{"formula": "Pd6ZnBi", "sg": "P4/mmm, no. 123", "case": "Zn_Bi^{0}, periodic cell with 32 atoms", "xc": "r²SCAN", "mean outward displacement of first-shell atoms from the defect site [Å]": -0.070, "maximum atomic displacement in the host lattice [Å]": 0.105}
{"formula": "MgCd6SeTe6", "sg": "R3m", "case": "Sb substituting for Se, 1 in 4", "xc": "DD-RSH-CAM", "calculated largest energy gap near the Fermi level [eV]": 0.879, "calculated energy separation between the highest filled and lowest empty states [eV]": 0.561, "M_tot per cell [μ_B]": 1, "largest on-site spin moment [μ_B]": 0.314}
{"formula": "FeNi2", "sg": "I41/amd, no. 141", "xc": "MACE-MPA-0 (machine-learned potential)", "GH [GPa]": 93.09, "Hill-averaged Young's modulus [GPa]": 240.8, "elastic stiffness coefficient c11 [GPa]": 278.3, "elastic stiffness coefficient c12 [GPa]": 157.9, "elastic stiffness coefficient c13 [GPa]": 151.6, "elastic stiffness coefficient c33 [GPa]": 268.4}
{"formula": "La2InSi2", "sg": "P4/mbm, no. 127", "case": "Ga_Si, 1 in every 12 substituted", "xc": "HSE06", "substitution energy [eV]": 0.06}